Simulation summary

| formula | space group | system | method | remark | result |
|---|---|---|---|---|---|
| HfGaS | No. 129 | neutral missing S atom (VS), 48-atom cell | DFT (PBEsol) | - | mean density of states in a window of roughly ±0.4 eV centred on E_F 0.372 states/eV per atom |
| Nb₂Pd₉Bi | No. 123 | neutral missing Pd atom (VPd) (site 4 of 4), 24-atom cell | DFT (PBEsol) | - | mean density of states in a window of roughly ±0.4 eV centred on E_F 0.731 states/eV per atom |
| PtVMoSe₆ | - | sheet | DFT (r2SCAN) | - | mean density of states in a window of roughly ±0.4 eV centred on E_F 0.525 states/eV per atom |
| Au₃Ag₂In₃ | No. 193 | Ni atom occupying an Ag lattice site (NiAg), 1 in 8 | hybrid DFT (HSE06) | - | mean density of states in a window of roughly ±0.4 eV centred on E_F 0.226 states/eV per atom |
| SrPt₃Si₂ | No. 191 | Sb atom occupying a Si lattice site (SbSi), 5.56% Sb | DFT (r2SCAN) | - | mean density of states in a window of roughly ±0.4 eV centred on E_F 0.445 states/eV per atom |
| Fe4PdNi5 | Pmmm | neutral Fe vacancy (next to 3 Fe, 8 Ni and 1 Pd), 40-atom cell | DFT (r2SCAN) | - | mean density of states in a window of roughly ±0.4 eV centred on E_F 0.666 states/eV per atom; spin polarization around the Fermi energy -57.73 %; net spin magnetisation per cell 59.39 μ_B; maximum local spin moment 3.177 μ_B |
| La₂Au₃Zn₄Ga | No. 115 | Al atom occupying a Zn lattice site (AlZn) (site 1 of 3), 1 in 16 | DFT (PBEsol) | - | mean density of states in a window of roughly ±0.4 eV centred on E_F 0.615 states/eV per atom |
| VCo₂Pt | No. 123 | - | DFT (r2SCAN) | doubtful | mean density of states in a window of roughly ±0.4 eV centred on E_F 0.699 states/eV per atom; spin polarization around the Fermi energy -77.48 %; maximum local spin moment 1.686 μ_B |
| Li2OsCl6 | R-3 | Mn substituting for Li, 1 in 8 | r2SCAN+rVV10 | - | mean density of states in a window of roughly ±0.4 eV centred on E_F 0.302 states/eV per atom; spin polarization around the Fermi energy -93.89 %; net spin magnetisation per cell 12 μ_B; maximum local spin moment 4.551 μ_B |
| Fe₅CoGe₆ | No. 10 | Sn atom occupying a Ge lattice site (SnGe) (next to 2 Co and 4 Fe), 1 in 12 | HISS | - | mean density of states in a window of roughly ±0.4 eV centred on E_F 0.277 states/eV per atom; spin polarization around the Fermi energy 3.42 %; net spin magnetisation per cell 31.2 μ_B; maximum local spin moment 3.054 μ_B |
| MoAl₅ | No. 167 | vanadium atom occupying a Mo lattice site, 1 in 8 | DFT (PBEsol) | - | mean density of states in a window of roughly ±0.4 eV centred on E_F 0.251 states/eV per atom |
| Ti₃CAsN | No. 164 | O atom occupying a N lattice site (ON), 1 in 8 | DFT (r2SCAN) | - | mean density of states in a window of roughly ±0.4 eV centred on E_F 0.395 states/eV per atom |
| Co2Al3Si | Fd-3m | neutral Al-on-Si antisite, 24-atom cell | hybrid DFT (HSE06) | - | mean density of states in a window of roughly ±0.4 eV centred on E_F 0.174 states/eV per atom |
| NaHf₂ZrO₆ | No. 8 | - | DFT (PBEsol) | - | mean density of states in a window of roughly ±0.4 eV centred on E_F 0.284 states/eV per atom |
| MoSi2-type Ti₂Pd | No. 139 | vanadium atom occupying a Pd lattice site, 1 in 9 | DFT (PBEsol) | - | mean density of states in a window of roughly ±0.4 eV centred on E_F 0.916 states/eV per atom; spin polarization around the Fermi energy -4.58 %; net spin magnetisation per cell 1.32 μ_B; maximum local spin moment 0.786 μ_B |
| Ca₂NiAgC | No. 123 | - | DFT (r2SCAN) | - | mean density of states in a window of roughly ±0.4 eV centred on E_F 0.356 states/eV per atom |
| Ca2Cu3Zn | Fmmm | Zr substituting for Ca (next to 10 Cu and 2 Zn), 1 in 12 | DFT (PBEsol) | - | mean density of states in a window of roughly ±0.4 eV centred on E_F 0.545 states/eV per atom |
| NpOS | No. 129 | - | DFT (PBEsol) | doubtful | mean density of states in a window of roughly ±0.4 eV centred on E_F 1.718 states/eV per atom; spin polarization around the Fermi energy 99.29 % |
| BaMg₂Si₂ | No. 139 | K atom occupying a Ba lattice site (KBa), 1 in 5 | OFR2 | - | mean density of states in a window of roughly ±0.4 eV centred on E_F 0.234 states/eV per atom |
| Co₂Ni₃Cu₂ | No. 107 | - | DFT (PBEsol) | - | mean density of states in a window of roughly ±0.4 eV centred on E_F 0.980 states/eV per atom; spin polarization around the Fermi energy -58.43 %; maximum local spin moment 1.702 μ_B |
| HfZr₂PdNiCuAl₃ | No. 6 | - | DFT (r2SCAN) | - | mean density of states in a window of roughly ±0.4 eV centred on E_F 0.562 states/eV per atom; formation energy referenced to the P6̄ phases of Zr₃PdNiCuAl₃ and Hf₃PdNiCuAl₃ -0.357 meV/atom |
| Cu3BiO4 | Pm-3n | - | PBEsol+D3(BJ) | - | mean density of states in a window of roughly ±0.4 eV centred on E_F 0.410 states/eV per atom |
| PdNiGe | P4/nmm | In substituting for Pd, 12.5% In | DFT (PBEsol) | - | mean density of states in a window of roughly ±0.4 eV centred on E_F 0.398 states/eV per atom |
| Mn5Si3-type pentatitanium trisilicide | - | Pb atom occupying a Ti lattice site (PbTi) (8-fold site), 1 in 30 | DFT (LDA) | - | mean density of states in a window of roughly ±0.4 eV centred on E_F 0.778 states/eV per atom |